| formula | system | method | result |
|---|---|---|---|
| gaseous LaCl3(OH2)⁻ | doublet, anion of: aquatrichlorolanthanum | ωB97X-D3(BJ) | Hirshfeld partial charge on lanthanum 0.21 e; min. signed Hirshfeld charge on one Cl atom -0.43 e; highest net charge on an individual chlorine atom from Hirshfeld population analysis -0.41 e; Hirshfeld charge on the aqua ligand 0.05 e; Hirshfeld Nα − Nβ for the La atom 0.94; minimum Cl atomic spin population (Hirshfeld) 0.01 |
| gaseous LaCl2(SH) | name: dichloro(sulfanyl)lanthanum | ωB97X-D3(BJ) | Hirshfeld partial charge on lanthanum 0.94 e; Hirshfeld net atomic charge on each chlorine -0.33 e; Hirshfeld charge on the SH ligand -0.27 e |
| gaseous La(iPrCp)2 | name: bis(isopropylcyclopentadienyl)lanthanum | ωB97X-D3(BJ) | Hirshfeld partial charge on lanthanum 0.46 e; Hirshfeld charge on each isopropylcyclopentadienyl ligand -0.23 e; Hirshfeld Nα − Nβ for the La atom 0.77; Hirshfeld spin population on each isopropylcyclopentadienyl ligand 0.11 |
| gaseous La(SMe)3⁺ | doublet, cation of: tris(methanethiolato)lanthanum | ωB97X-D3(BJ) | Hirshfeld partial charge on lanthanum 0.91 e; least positive Hirshfeld charge on one methanethiolato ligand -0.07 e; most positive Hirshfeld charge on one methanethiolato ligand 0.09 e; Hirshfeld Nα − Nβ for the La atom 0.01; lowest Hirshfeld spin population on one methanethiolato ligand 0.00; highest Hirshfeld spin population on one methanethiolato ligand 0.54 |
| gaseous LaH(vinyl)2 | name: hydridodivinyllanthanum | ωB97X-D3(BJ) | Hirshfeld partial charge on lanthanum 0.85 e; Hirshfeld charge of the lone H atom attached to the central La atom -0.28 e; Hirshfeld charge on each vinyl ligand -0.28 e |
| gaseous LaI2(OH)⁻ | doublet, anion of: hydroxodiiodolanthanum | ωB97X-D3(BJ) | Hirshfeld partial charge on lanthanum 0.19 e; Hirshfeld net atomic charge on each iodine -0.42 e; Hirshfeld charge of the hydroxo ligand -0.36 e; Hirshfeld Nα − Nβ for the La atom 0.94; Hirshfeld ρs per I atom 0.02; Hirshfeld Nα − Nβ for the hydroxo ligand 0.01 |
| gaseous La(OMe)⁻ | doublet, anion of: methoxolanthanum | ωB97X-D3(BJ) | Hirshfeld partial charge on lanthanum -0.57 e; total Hirshfeld charge of the OCH₃ ligand -0.43 e; Hirshfeld Nα − Nβ for the La atom 0.99; Hirshfeld spin population on the methoxy ligand 0.01 |
| gaseous La(SiH3)Cl2 | name: dichloro(silyl)lanthanum | ωB97X-D3(BJ) | Hirshfeld partial charge on lanthanum 0.91 e; Hirshfeld group charge q(silyl) -0.28 e; Hirshfeld net atomic charge on each chlorine -0.32 e |
| gaseous LaCl2(OMe)⁺ | doublet, cation of: dichloro(methoxo)lanthanum | ωB97X-D3(BJ) | Hirshfeld partial charge on lanthanum 1.17 e; Hirshfeld net atomic charge on each chlorine -0.23 e; total Hirshfeld charge of the OCH₃ ligand 0.29 e; Hirshfeld Nα − Nβ for the La atom 0.01; Hirshfeld ρs per Cl atom 0.01; Hirshfeld spin population on the methoxy ligand 0.97 |
| gaseous LaF2 | name: lanthanum difluoride | ωB97X-D3(BJ) | Hirshfeld partial charge on lanthanum 0.76 e; Hirshfeld net atomic charge on each fluorine -0.38 e; Hirshfeld Nα − Nβ for the La atom 0.99; Hirshfeld ρs per F atom 0.01 |
| gaseous LaCl3(NCMe)⁻ | doublet, anion of: (acetonitrile)trichlorolanthanum | ωB97X-D3(BJ) | Hirshfeld partial charge on lanthanum 0.68 e; Hirshfeld net atomic charge on each chlorine -0.41 e; Hirshfeld charge on the acetonitrile ligand -0.45 e; Hirshfeld Nα − Nβ for the La atom 0.09; Hirshfeld ρs per Cl atom 0.01; Hirshfeld spin population on the acetonitrile ligand 0.90 |
| gaseous LaCl3(NCMe)⁺ | doublet, cation of: (acetonitrile)trichlorolanthanum | ωB97X-D3(BJ) | Hirshfeld partial charge on lanthanum 1.02 e; min. signed Hirshfeld charge on one Cl atom -0.25 e; highest net charge on an individual chlorine atom from Hirshfeld population analysis -0.04 e; Hirshfeld charge on the acetonitrile ligand 0.31 e; Hirshfeld Nα − Nβ for the La atom 0.01; minimum Cl atomic spin population (Hirshfeld) 0.00 |